Simulation summary

[PBE0-D3(BJ)/SMD//B3LYP-D4] the aqueous cleavage of the Si-Si bond of Si(OH)3-SiH3 (a cluster model of silicon) by HF, 4 further explicit waters, etchant at 1 mol/L, associative path (remark: this method missed its lab check): Gibbs energy barrier at 25 °C (largest rise from the reactants or any minimum reached first) = 67.4 kJ/mol, log10 of the Eyring rate per bond in s⁻¹ (25 °C, 1 mol/L of etchant) = 1.0
[RPBE//rev-vdW-DF2] reaction NH3* + F* → NH2* + HF* on Ru(0001) precovered with 5.9 N per nm², lateral cell area: 1.02 nm² (remark: not checked against measurements): reaction energy (each species adsorbed separately) = 0.74 eV
[transition-state theory on HSE06-D3(BJ)//r2SCAN+rVV10] a-Ta2O5 (4.7 OH/nm²), reaction O-H* + HfCp(OMe)3 → O-Hf(C5H5)(OMe)2* + MeOH (HfCp(OMe)3 = (cyclopentadienyl)trimethoxohafnium), 1.27 nm² surface unit cell, gas-phase pressure of 10 Pa (remark: r2SCAN+rVV10 missed its lab check on sticking probabilities; includes a rearrangement of the surface; one patch of a glass that a learned potential made; the slab has a lower form; with estimated vibrations): Arrhenius activation energy of the reaction from the adsorbed state (250 °C) = 0.57 eV, log10 of the rate constant of the reaction from the adsorbed state in s⁻¹ (250 °C) = 8.7
[PBE0-D3(BJ)/SMD//B3LYP-D4 with no outer waters and a literature proton hydration energy] binding of CH3O3S⁻ to [Ti(OH)4(H2O)2] in water with uptake of one H⁺ to form [Ti(CH3O3S)(OH)3(H2O)2] and H2O, ligand, in any protonation state: methanesulfonate (remark: not checked against measurements, and ωB97M-V/SMD's mean absolute error on binding constants is 8.1 log units): log10 of the equilibrium constant at 25 °C = 7.5
[r2SCAN meta-GGA] Si [#227], ordered alloy with aluminum at a site fraction x = 1/16 on the silicon sublattice, F-43m Si15Al cell, zero net charge, [111] tensile loading, transverse and shear stresses relaxed: distance between the Si-Si neighbours that the load stretches most (at 0% tensile strain) = 2.375 Å, distance between the Si-Si neighbours that the load stretches most (at 1% tensile strain) = 2.387 Å, distance between the Si-Si neighbours that the load stretches most (at 2.5% tensile strain) = 2.408 Å, distance between the Si-Si neighbours that the load stretches most (at 5% tensile strain) = 2.449 Å, distance between the Si-Si neighbours that the load stretches most (at 7.5% tensile strain) = 2.498 Å, distance between the Si-Si neighbours that the load stretches most (at 10% tensile strain) = 2.557 Å
[a collision-limit estimate on CCSD(T)//PBE0-D3(BJ)] gas-phase reaction Zn(NEt2)2 → Zn(NEt2) + NEt2 (remark: not checked against measurements): log10 of an upper bound on the high-pressure rate constant in s⁻¹ (200 °C) = -15.5, log10 of an upper bound on the high-pressure rate constant in s⁻¹ (300 °C) = -9.2, log10 of an upper bound on the high-pressure rate constant in s⁻¹ (400 °C) = -4.8
[rev-vdW-DF2] PF3 on Co/Si-terminated CoSi2(110) (remark: this method missed its lab check on binding energies): harmonic free energy of adsorption at 10 Pa (200 °C) = -0.18 eV, harmonic free energy of adsorption at 10 Pa (300 °C) = 0.07 eV, harmonic free energy of adsorption at 10 Pa (400 °C) = 0.32 eV
[transition-state theory on optB88-vdW//r2SCAN+rVV10] clean TiN(100) surface, bis(ethylcyclopentadienyl)ruthenium adsorbed on a full inhibitor layer of 3-hexyne (bound by hexyne → C6H9* + ½ H2; 2.8 per nm²), less one molecule per cell,, slab cell with a surface area of 1.78 nm² (remark: not checked against measurements; its electronic state is in doubt; with estimated vibrations): Arrhenius activation energy of molecular desorption (250 °C) = 1.12 eV, log10 of the rate constant of molecular desorption in s⁻¹ (150 °C) = 4.9, log10 of the rate constant of molecular desorption in s⁻¹ (250 °C) = 7.5, log10 of the rate constant of molecular desorption in s⁻¹ (350 °C) = 9.2
[PBE0-D3(BJ)/SMD//B3LYP-D4] Si–O bond cleavage in Si(OSiH3)2(OH)-OSiH3 (a cluster model of SiO2) by H2SO4 in aqueous solution, 3 additional explicit water molecules, 1 M preassociated etchant, associative pathway (remark: this method missed its lab check): Gibbs energy of the reactant complex relative to the separated reactants (25 °C) = 22.1 kJ/mol, Gibbs energy of the first transition state relative to the separated reactants (Si-O forms and H transfer, 25 °C) = 69.0 kJ/mol, Gibbs energy of the intermediate relative to the separated reactants (adduct, 25 °C) = 71.6 kJ/mol, Gibbs energy of the product complex relative to the separated reactants (25 °C) = 39.0 kJ/mol
[ωB97M-V//ωB97X-D3(BJ)] Se⁻ + F channel of DEA to gaseous SeF (remark: not checked against measurements): thermochemical threshold energy at 0 K = 1.45 eV
[transition-state theory on optB88-vdW//r2SCAN+rVV10] a-TiO2 (4.1 OH/nm²), reaction O-H* + TiCl4 → O-TiCl3* + HCl at a full inhibitor layer of bis(dimethylamino)dimethylsilane (bound by SiMe2(NMe2)2 + H* → SiC4H12N* + C2H7N; 2.0 per nm²), less one molecule per cell,, 1.46 nm² surface unit cell, gas-phase pressure of 10 Pa (remark: not checked against measurements; one patch of a glass that a learned potential made; with estimated vibrations): log10 of the net rate per site in s⁻¹, ignoring competing reactions (150 °C) = 4.3, log10 of the net rate per site in s⁻¹, ignoring competing reactions (250 °C) = 4.2, log10 of the net rate per site in s⁻¹, ignoring competing reactions (350 °C) = 4.0
[r2SCAN + Landauer transport] W-decorated Σ5 (210)[001] symmetric tilt GB in face-centred cubic Rh, sitting substitutionally on Rh positions, solute excess counted as 1.24 solute atoms per nm² (remark: this method missed its lab check on pure metals' clean boundaries; may not be converged): specific resistance added to the clean boundary's = 0.053 fΩ m², specific resistance = 0.362 fΩ m², mean electron reflection probability = 46.0 %, Landauer conductance per area = 1.272 ×10¹⁵ S/m²